Computed values

With r2SCAN+rVV10, we obtain for Ag3BiSe3 (R3c) an E_f of -0.20 eV atom⁻¹.
With r2SCAN+rVV10, we obtain for Cs2U3S8 (C2/m) an E_f of -1.64 eV atom⁻¹.